Calculated properties

We ran r2SCAN on HSE06 geometries on a Pt-on-Si substitution in 4H-SiC (4H polytype, charge +1, spin 1/2, on the hexagonal site of Si, about Cs symmetry, nucleus: Si with 4 C at 1.87 to 1.90 Å, 3.14 Å from the atom with the most spin) (remark: the isotropic part lacks core polarization) and found that its isotropic hyperfine constant a(²⁹Si) is -22.3 MHz and its ²⁹Si dipolar hyperfine coupling T (A∥ = a_iso + 2T) is -1.59 MHz.